crystal & symmetry & theory & result \\
\hline
NaGaIn2I6 & R-3 & DD-PBE0 & theoretical smallest direct gap 1.759 eV \\
In4GaNAs4 & I-4 & DFT-PBEsol & bulk modulus 68 GPa \\
Ag2PbSnCl6 & No. 146 & PET-MAD-S 1.6 (machine-learned potential) & elastic constant C44 3.97 GPa; Poisson's ratio (Hill average) 0.437; longitudinal speed of sound in a polycrystal 2.341 km/s; transverse speed of sound in a polycrystal 0.784 km/s; elastic Debye temperature 87.35 K \\
AuCaSb & F-43m & r²SCAN-L & theoretical band gap 0.0 eV \\